With RPBE + Boltzmann transport, we obtain for Mg2Cu (Fddd, no. 70) (a shortest, b intermediate, c longest) (remark: the same calculation in r2SCAN missed its lab check) a phonon-limited resistivity at 673 K (along a) of 13.1 μΩ cm, a phonon-limited resistivity at 673 K (along b) of 15.4 μΩ cm, a phonon-limited resistivity at 673 K (along c) of 17.7 μΩ cm and a phonon-limited resistivity at 673 K (averaged over directions) of 15.2 μΩ cm. Calculations on D022 VNi3 with RPBE + Boltzmann transport (remark: the same calculation in r2SCAN missed its lab check) yield a phonon-limited resistivity at 673 K (along a) of 39.8 μΩ cm, a phonon-limited resistivity at 673 K (along c) of 40.2 μΩ cm and a phonon-limited resistivity at 673 K (averaged over directions) of 39.9 μΩ cm. With RPBE + Boltzmann transport, we obtain for AlB2 (P6/mmm) (remark: the same calculation in r2SCAN missed its lab check) a phonon-limited resistivity at 673 K (along a) of 13.3 μΩ cm, a phonon-limited resistivity at 673 K (along c) of 11.2 μΩ cm and a phonon-limited resistivity at 673 K (averaged over directions) of 12.5 μΩ cm. Calculations on Ta2N (P-3m1) with r2SCAN + Boltzmann transport (remark: this method missed its lab check) yield a phonon-limited resistivity at 673 K (along a) of 56.1 μΩ cm, a phonon-limited resistivity at 673 K (along c) of 31.7 μΩ cm and a phonon-limited resistivity at 673 K (averaged over directions) of 44.7 μΩ cm.